Computed values

We ran r2SCAN on HSE06 geometries on a Ga atom occupying a Ti lattice site in rutile TiO2 (charge 0, spin 1/2, about C1 symmetry, nucleus: Ti with 6 O at 1.91 to 2.02 Å, 4.57 Å from the atom with the most spin) and found that its C_Q(⁴⁷Ti) is -17.2 MHz and its spin density integrated over the atom's Voronoi cell is 0.000 electrons.